First-principles data

Compound  System  Method  Remark  QCC C_Q for In-115 [MHz]  Quadrupole asymmetry parameter η
InGaZnO4 with an amorphous structure  In atom (bonded to 5 O; 3.52 Å from the defect) at an O vacancy holding one H (charge +1; as H on metal; the missing O was bonded to 2 In and 1 Ga; nearest metals Ga at 1.9 Å, In at 2.1 Å, In at 2.7 Å, In at 3.5 Å and In at 3.6 Å)  r2SCAN  such values missed their lab check, which had only other elements; a learned potential made the glass  139  0.12